Compound  Symmetry  Method  Energy of formation [eV per atom]
monoclinic Ba$_{3}$Sr$_{3}$SSe$_{3}$Te$_{2}$  Cm  r2SCAN+SOC  -2.3